Computed values

Crystal; Symmetry; System; Method; Remark; Result
OH-terminated amorphous Ta2O5 (4.7 OH nm⁻²); -; "reaction [C2H5O]* + HfCl4 → Cl* + [C2H5O]HfCl3 at a full inhibitor layer of ethanol (bound by EtOH + OH* → C2H5O* + H2O; 4.7 per nm²), 1.27 nm² cell, gas at 10 Pa"; transition-state theory on HSE06-D3(BJ)//r²SCAN+rVV10; "not checked against measurements; from a constrained structure, not a true saddle; in the adsorbed product the ligand only bridges to the surface; one patch of a glass that a learned potential made; the products lie above the transition state; the slab has a lower form; the top may be a constrained point on the way into the layer; with estimated vibrations"; log10 k_r (reverse reaction, k_r in s⁻¹) at 250 °C 3.8
polar orthorhombic (Pca21) Hf0.5Zr0.5O2 with Lu on 3.12% of the cation sites and Ta on 3.12% of the cation sites; -; stress-free, one quasi-random Hf15Zr15LuTaO64 cell; r²SCAN+rVV10; -; "average transverse effective charge Z*_T of Lu 3.92 e; average transverse effective charge Z*_T of Hf 5.25 e; average transverse effective charge Z*_T of Zr 5.33 e; average transverse effective charge Z*_T of Ta 6.25 e; average transverse effective charge Z*_T of O -2.64 e"
bare W(110); -; "reaction SiH2I2 → SiH2I* + I* at a full inhibitor layer of (dimethylamino)trimethylsilane (bound by SiMe3(NMe2) → SiC5H14N* + ½ H2; 2.0 per nm²), less one molecule per cell,, 1.48 nm² cell, gas at 10 Pa"; transition-state theory on r²SCAN+rVV10; "not checked against measurements; an upper limit; other bonds change too; with estimated vibrations"; "log10 of the net rate per site in s⁻¹ at 250 °C, ignoring competing reactions 4.1; log10 of the net rate per site in s⁻¹ at 400 °C, ignoring competing reactions 4.1; log10 of the net rate per site in s⁻¹ at 550 °C, ignoring competing reactions 4.0"
gas-phase reaction e + FeCl2(CO) → FeCl(CO) + Cl⁺ + 2e; -; -; CCSD(T)//ωB97X-D3(BJ); not checked against measurements; thermochemical onset at 0 K 16.54 eV
dissociation of adsorbed Al(CH3)3 into adsorbed Al(CH3)2 and CH3 on Cu-precovered, Al-terminated θ-CuAl2(001) (21.9 Cu/nm²); -; 1.46 nm² cell; rev-vdW-DF2; "this method missed its lab check on clean surfaces' barriers; the surface itself rearranges; the layer rearranges into a lower form than its reference; an adsorbed state may be short-lived; the layer has a lower arrangement that the search missed; the barrier may be too high, as the path starts above the reactants' lowest state; counts from the reactant's rearranged layer; the top may be too high, as its layer is in a higher form than the reactant's; the layer is metastable"; E_TS − E_IS, with the adsorbed reactant as initial state 0.53 eV
the reaction Ta(N(CH3)2)(NH3)* → Ta(HN(CH3)2)(NH2)* on N-terminated ε-TaN(10-11); -; -; rev-vdW-DF2; -; "N-H separation at the saddle point for the dissociating bond 1.26 Å; N-H bond length in the transition state (forming bond) 1.41 Å; modulus of the imaginary harmonic frequency of the transition structure on a rigid slab 1126 cm^-1; net Bader charge on the adsorbate in the activated complex 0.87 e; ΔZPE‡ (forward) -0.12 eV"
reactant complex of the gas-phase reaction Si(CH3)3(NHSi(CH3)3) + Si(OH)(CH3)(OSiH3)2 → Si(CH3)(OSiH3)2(OSi(CH3)3) + Si(CH3)3(NH2); -; "singlet; second reactant: a molecular model of a silanol beside a methyl; surface modeled: a low-k organosilicate"; ωB97X-D3(BJ); -; "scissile Si–N bond distance 1.75 Å; Mayer bond order (MBO) of the Si–N bond cleaved during the reaction 0.99; scissile H–O bond distance 0.98 Å; Mayer bond order (MBO) of the H–O bond cleaved during the reaction 0.85; silicon–oxygen distance for the bond that the reaction forms 3.67 Å; Si–O Mayer BO (bond made in the reaction) 0.02"
gas-phase reaction Zr(NMe2)3(dmae) → Zr(NMe2)3 + dmae; -; dmae: 2-dimethylaminoethoxo; a collision-limit estimate on CCSD(T)//PBE0-D3(BJ); not checked against measurements; "log₁₀ of the upper-bound high-pressure-limit rate coefficient in s⁻¹ at 200 °C -37.4; log₁₀ of the upper-bound high-pressure-limit rate coefficient in s⁻¹ at 300 °C -27.2; log₁₀ of the upper-bound high-pressure-limit rate coefficient in s⁻¹ at 400 °C -20.0"
c-BAs; -; germanium replacing arsenic (Ge_As), charge -1, no free-carrier scattering, 1e20 defects/cm³; r²SCAN + T-matrix and Boltzmann transport; "this method missed its lab check on dopants that give free carriers; the change in the bonds probably reaches beyond the atoms calculated"; "average defect scattering rate of 1.5 THz phonons from the force-constant difference alone 0.0032 ns⁻¹; average defect scattering rate of 2 THz phonons from the force-constant difference alone 0.010 ns⁻¹; average defect scattering rate of 3 THz phonons from the force-constant difference alone 0.074 ns⁻¹; average defect scattering rate of 4 THz phonons from the force-constant difference alone 0.85 ns⁻¹; average defect scattering rate of 6 THz phonons from the force-constant difference alone 5.1 ns⁻¹; average defect scattering rate of 8 THz phonons from the force-constant difference alone 4.2 ns⁻¹"
TiN(001)–amorphous Al2O3–TiN(001) junction with O added at an areal density of 5.2 nm⁻²; -; "O atom (bonded to 3 Al at 1.75 to 1.97 Å; 5.5 Å into the amorphous Al2O3 from the electrode's outer plane) in a stack"; r²SCAN ΔSCF; "atoms' shifts narrowly missed their lab check; one small model of the interface; the stack has a lower, rebuilt form; the shift's zero is unsure by a few tenths of an eV"; O 1s XPS chemical shift referenced to the average binding energy of amorphous Al2O3 sites 3 to 5.5 Å from the metal 0.80 eV
BP; F-43m; Shockley partial with its Burgers vector at 30° to the dislocation line, Burgers vector 1/6⟨112⟩, line along ⟨110⟩, glide plane (111), core structure: shuffle set, without the glide set's core column, dipole array with cores 15 Å apart; HSE06 on r²SCAN geometries; not checked against measurements; average line energy of the B- and P-terminated dislocation cores, sum of core, elastic strain and fault terms 1.577 eV/Å
Al in place of one Ni atom 0.2 Å below the Al/Ni-terminated NiAl(110) surface; -; -; RPBE on rescaled rev-vdW-DF2 geometries; the same calculation in rev-vdW-DF2 missed its lab check on pure metals; "Al_Ni defect formation energy (μ_Al from solid Al, μ_Ni from ferromagnetic bulk Ni) 0.49 eV; impurity segregation energy, E(this site) − E(same site type 4.2 Å deep) -1.12 eV"
the aqueous cleavage of the Si-O bond of SiF3-OSiH3 (a cluster model of SiO2) by water (helped by H2SO4); -; 3 further explicit waters, etchant at 1 mol/L, its parts already together, associative path; ωB97M-V/C-PCM//B3LYP-D4; "this method missed its lab check; no saddle was found, so a constrained structure stands in for it"; G_rel of the 4th TS (Si–O bond-breaking step, 25 °C, separated reactants as reference) 49.8 kJ/mol
HfO2 (amorphous, bare surface); -; HfCl4 adsorbed, 1.19 nm² cell; HSE06-D3(BJ)//r²SCAN+rVV10; "not checked against measurements; one patch of a glass that a learned potential made; the adsorbed molecule has a nearly broken bond"; molecular adsorption energy (negative if bound) -3.98 eV
non-crystalline In-Ga oxide of metal composition In:Ga = 1:1; -; "O atom (neighbours Ga at 1.88 Å (which has 4 O), Ga at 1.90 Å (4 O), In at 2.09 Å (5 O); 2.52 Å from the defect) at interstitial H (charge -1; as H on metal; nearest metals Ga at 1.6 Å, In at 1.9 Å, Ga at 2.7 Å, In at 2.9 Å and Ga at 3.0 Å)"; r2SCAN meta-GGA; "such values missed their lab check; a learned potential made the glass; usually not the lowest form at this charge"; "nuclear quadrupole coupling constant C_Q of ¹⁷O 5.85 MHz; electric field gradient asymmetry parameter 0.20"
RhTi2; I4/mmm; r2SCAN structure; HSE06 + Boltzmann transport with a constant mean free path; the same calculation in r2SCAN missed its lab check; "apparent carrier concentration from the magnitude of the mean Hall coefficient at 295 K 8.15 ×10²² cm⁻³; ratio of Hall mobility to mean free path (in nm) at 295 K 0.491 cm²/(V s)"
aqueous oxidation of the Si-H bond of Si(BH3⁻)(SiH3)(OH)-H (a cluster model of silicon with boron) by peracetic acid; -; 3 further explicit waters, etchant at 1 mol/L, one-step oxidation; r²SCAN-D4/SMD//B3LYP-D4; "this method missed its lab check; B3LYP-D4 and ωB97M-V disagree, so the saddle may be misplaced"; "activation free energy at 25 °C (largest rise from the reactants or any earlier minimum) 45.9 kJ/mol; log10(k_Eyring/s⁻¹) per bond at 25 °C with 1 mol/L etchant 4.8"
an interstitial O2 molecule in amorphous In-Ga-Zn oxide (In:Ga:Zn = 2:1:2); -; at a site beside a void where it rests at charge 0 as a triplet O2 molecule, with O bonded to no metal, and O bonded to Zn at 2.44 Å, Fermi level at the conduction band minimum, against O2 gas; r2SCAN meta-GGA; "a learned potential made the glass; not checked against measurements, and a related check on crystals missed; without dispersion; one site in one model; includes a lasting rearrangement of the glass"; energy of formation for charge state -1 0.14 eV
amorphous In-Zn oxide (In:Zn = 5:1); -; In atom (bonded to 4 O at 2.02 to 2.11 Å), defect-free, quenched sample 1; r²SCAN with semicore states; "such values missed their lab check, which had only other elements; a learned potential made the glass; the sign means little, as η is near 1"; QCC C_Q for In-115 -164 MHz
gaseous Te(OEt)2; -; name: diethoxotellurium; B2GP-PLYP-D3(BJ)//ωB97X-D3(BJ); not checked against measurements; "VIE 8.04 eV; adiabatic IE 7.68 eV; adiabatic electron affinity 1.15 eV; VDE (anion) 2.69 eV"
gaseous (benzene)(1,3-cyclohexadiene)ruthenium (Ru(C6H6)(chd)); -; "C atom (bonded to H, 2 C and Ru; C-C 1.43 to 1.52 Å, C-Ru 2.16 Å; one of 2 alike), isolated molecule"; PBEsol ΔSCF on r²SCAN+rVV10 geometries; its lab check passed, but lacked some of these elements; "carbon 1s ionisation energy referred to the vacuum level and calibrated against one measured line 289.36 eV; E_B(C 1s) − E_B(C 1s of C bonded to 4 H in gas-phase CH4) -1.48 eV"
vapor-phase H2 addition to RuO4 producing RuO2(OH)2; -; -; r²SCAN-D4//ωB97X-D3(BJ); not checked against measurements; enthalpy of activation at 298 K (singlet pathway, from separated reactants) 49.6 kJ/mol
low-density amorphous InGaZnO4 (5.24 g/cm³); -; "Zn atom (bonded to 4 O; 3.40 Å from the defect) (the higher in coupling of 2 such) at interstitial H (charge -1; as a hydroxyl; nearest metals Zn at 2.4 Å, Zn at 2.4 Å, Ga at 2.7 Å, In at 3.0 Å and Zn at 3.4 Å)"; HSE06 on r²SCAN geometries; "such values missed their lab check; a learned potential made the glass; metals trap two of the electrons, and in HSE06 such forms are almost never as stable as charge +1; includes a lasting rearrangement of the glass"; ⁶⁷Zn quadrupole coupling C_Q (eQV_zz/h) 22.3 MHz
clean Cu(111) surface; -; "reaction [C4H9S]* + MoCl5 → Cl* + [C4H9S]MoCl4 at a full inhibitor layer of butanethiol (bound by BuSH → C4H9S* + ½ H2; 6.1 per nm²), less one molecule per cell,, 1.48 nm² cell, gas at 10 Pa"; transition-state theory on optB88-vdW//r²SCAN+rVV10; "not checked against measurements; each molecule is taken to wait as the bound ion; from a constrained structure, not a true saddle; the top may be a constrained point on the way into the layer; with estimated vibrations"; log10 γ (γ = reaction probability per collision) at 400 °C 0.0